Calculated properties

PBE gives the (010) Ta2AsP surface (No. 44) (film 8.5 angstroms in thickness) an average nearest-neighbour interatomic distance of 2.537 Å, a distance between the top and bottom atomic planes of the slab of 7.116 Å and a min. internuclear distance of 2.461 Å. PBE predicts that a (100) film of MnFeGe4 (about 9 Å thick, with Pb for the outermost Ge) has an average nearest-neighbour interatomic distance of 2.527 Å, a separation of the outermost nuclei along the surface normal of 9.040 Å and a distance from a substituted site to the nearest host atom in the film of 2.783 Å. PBEsol predicts that the (010) NiPdSi2 surface (No. 31) (film 5.4 angstroms in thickness) has an average nearest-neighbour interatomic distance of 2.326 Å, a distance between the top and bottom atomic planes of the slab of 4.207 Å and a min. internuclear distance of 2.259 Å. PBEsol gives the (10-10) Al2CdPt surface (No. 164) (film 14.2 angstroms in thickness) an average nearest-neighbour interatomic distance of 2.529 Å, a distance between the top and bottom atomic planes of the slab of 11.74 Å and a min. internuclear distance of 2.423 Å. PBE predicts that the (100) PtRuO4 surface (No. 65) (film 9.7 angstroms in thickness) has an average nearest-neighbour interatomic distance of 1.962 Å, a distance between the top and bottom atomic planes of the slab of 8.962 Å and a min. internuclear distance of 1.867 Å. PBE predicts that the (001) Ta4C5 surface (No. 87) (film 4.4 angstroms in thickness) has an average nearest-neighbour interatomic distance of 2.059 Å, a distance between the top and bottom atomic planes of the slab of 2.850 Å and a min. internuclear distance of 2.038 Å. PBEsol gives the (010) PtIr surface (No. 59) (film 7.7 angstroms in thickness) an average nearest-neighbour interatomic distance of 2.652 Å, a distance between the top and bottom atomic planes of the slab of 5.769 Å and a min. internuclear distance of 2.613 Å. PBE+D3(BJ) gives a sheet of BiSbI6 (No. 149) (layer count 1) an average nearest-neighbour interatomic distance of 3.044 Å, a separation of the outermost nuclei along the surface normal of 3.610 Å and an a of 7.474 Å. PBEsol gives a (101) film of lithium magnesium nitride (thickness ≈ 12 Å, Cu substituted for the outermost Li) an average nearest-neighbour interatomic distance of 1.991 Å, a separation of the outermost nuclei along the surface normal of 10.43 Å and a distance from a substituted site to the nearest host atom in the film of 1.838 Å. PBEsol predicts that the (001) MnP-type iridium monosilicide surface (film 6.3 angstroms in thickness) has an average nearest-neighbour interatomic distance of 2.373 Å, a distance between the top and bottom atomic planes of the slab of 5.212 Å and a min. internuclear distance of 2.364 Å. PBEsol gives the (11-20) AlGaAs2 surface (No. 156) (film 8.0 angstroms in thickness) an average nearest-neighbour interatomic distance of 2.433 Å, a distance between the top and bottom atomic planes of the slab of 6.480 Å and a min. internuclear distance of 2.410 Å. PBE+D3(BJ) predicts that a sheet of InBiPCl (R3m) (3 layers) has an average nearest-neighbour interatomic distance of 2.799 Å, a separation of the outermost nuclei along the surface normal of 20.21 Å and a mean spacing of neighbouring layers of 7.647 Å. PBEsol predicts that the (10-10) NiCo2Si6 surface (No. 164) (film 9.8 angstroms in thickness) has an average nearest-neighbour interatomic distance of 2.276 Å, a distance between the top and bottom atomic planes of the slab of 8.613 Å and a min. internuclear distance of 2.249 Å. PBE predicts that the (100) Al4Ba surface (No. 139) (film 4.6 angstroms in thickness) has an average nearest-neighbour interatomic distance of 2.848 Å, a distance between the top and bottom atomic planes of the slab of 2.861 Å and a min. internuclear distance of 2.638 Å. PBEsol predicts that the (111) L12 NiFe3 surface (No. 221) (film 8.0 angstroms in thickness) has an average nearest-neighbour interatomic distance of 2.474 Å, a distance between the top and bottom atomic planes of the slab of 6.194 Å and a min. internuclear distance of 2.465 Å. PBEsol predicts that the (110) RuGe surface (No. 221) (film 12.7 angstroms in thickness) has an average nearest-neighbour interatomic distance of 2.545 Å, a distance between the top and bottom atomic planes of the slab of 10.85 Å and a min. internuclear distance of 2.482 Å. PBEsol gives the (001) surface of ZrGeO4 (I41/a) (7.9 Å film) an average nearest-neighbour interatomic distance of 1.833 Å, a distance between the top and bottom atomic planes of the slab of 7.039 Å and a min. internuclear distance of 1.780 Å. PBE predicts that the (010) CrB-type YGe surface (film 5.4 angstroms in thickness) has an average nearest-neighbour interatomic distance of 2.888 Å, a distance between the top and bottom atomic planes of the slab of 2.778 Å and a min. internuclear distance of 2.831 Å. LDA predicts that a (110) film of MgO (about 8 Å thick, with Cd for the outermost Mg) has an average nearest-neighbour interatomic distance of 1.965 Å, a separation of the outermost nuclei along the surface normal of 6.705 Å and a distance from a substituted site to the nearest host atom in the film of 2.077 Å. PBE predicts that the (010) MoZr2HfC4 surface (No. 8) (film 6.5 angstroms in thickness) has an average nearest-neighbour interatomic distance of 2.115 Å, a distance between the top and bottom atomic planes of the slab of 4.841 Å and a min. internuclear distance of 2.015 Å. PBEsol predicts that the (11-20) nickel germanide surface (No. 166) (film 9.8 angstroms in thickness) has an average nearest-neighbour interatomic distance of 2.389 Å, a distance between the top and bottom atomic planes of the slab of 8.551 Å and a min. internuclear distance of 2.268 Å. PBE gives the (11-20) surface of TaSiC2 (R3m) (4.8 Å film) an average nearest-neighbour interatomic distance of 1.897 Å, a distance between the top and bottom atomic planes of the slab of 3.383 Å and a min. internuclear distance of 1.820 Å. PBE gives the (11-20) surface of CaAl2PbSi (P3m1) (6.5 Å film) an average nearest-neighbour interatomic distance of 2.678 Å, a distance between the top and bottom atomic planes of the slab of 5.518 Å and a min. internuclear distance of 2.470 Å. PBE predicts that a (001) film of Al4Ti (approximately 10 Å thick, {310} in cubic notation, with platinum replacing the outermost aluminum) has an average nearest-neighbour interatomic distance of 2.621 Å, a separation of the outermost nuclei along the surface normal of 8.167 Å and a distance from a substituted site to the nearest host atom in the film of 2.573 Å.